Simulation summary

Within AM05, KNaSeO4 in P-3m1 (remark: doubtful) is found to have a hole mass (harmonic mean over directions) of 4.088 m_e.
ordered Ga0.75Al0.25N in P-43m (+1% biaxial strain in the (001) plane) was studied in PBE0@PBE, where its computed band gap equals 4.18 eV. As measured, Ga0.75Al0.25N (alloy) has an optical gap of 4.2 eV (film, nanostructure, 10 K, approximate absorption edge, waveguide layer in GaN quantum dot heterostructure, photoluminescence excitation).
Within GGA-PBEsol, ordered AlP0.25As0.5Sb0.25 in Pmm2 (+2% biaxial strain in the (001) plane) (remark: doubtful) is found to have a mean electronic relative permittivity of 10.28 and a long-wavelength refractive index (mean over directions) of 3.207.
SrMnCO2 in Pmmm (+2% uniaxial strain along [100], other dimensions held) was studied in GGA-PBEsol, where its computed band gap equals 0.00 eV.